First-principles data

When Ni4Ag4Ge (I4/mmm) is calculated with PBEsol+SOC, the near-Fermi-level density of states (DOS, window half-width ≈ 0.2 eV) is 0.951 states/eV per atom, the largest atomic spin magnetic moment is 0.187 μB and the largest single-atom μ_orb (magnitude) is 0.021 μB.